1. α-cristobalite SiO2(101) surface with 4.9 single silanol groups per nm², band of the O-H stretch of hydrogen-bonded OH bonded to Si (one mode per cell) at the reacting site before the step O-HfCl2(OH)* + H2O → O-HfCl(OH)2* + HCl (earlier: HfCl4 binds at O-H and loses Cl as HCl, then H2O replaces the grafted group's Cl with OH, releasing HCl), lateral cell size 1.6 nm²: rev-vdW-DF2 d_avg of the bonds involved in the stretching mode 0.991 Å